Simulation summary

Al2O3 (amorphous, 7.2 surface OH per nm²), surface Al atom (bonded to 4 O; 3.4 Å below the adsorbate-free surface's top heavy atom) beside intact adsorbed MoF6, adsorbate coverage of 0.90 per nm² / r²SCAN ΔSCF on r²SCAN+rVV10 geometries (remark: its lab check passed, but had no case like this; one small patch, and a learned potential made the glass; the surface is metastable, as it has a lower form; includes a rearrangement of the slab; at best metastable, as a reacted form is lower; a bond of the surface opens) / Al 2p3/2 relative binding energy (substrate line set to zero): 0.75 eV / Al 2p3/2 initial-state shift vs. the substrate line: 0.63 eV / screening component of the substrate-referenced aluminum 2p3/2 binding-energy shift: 0.12 eV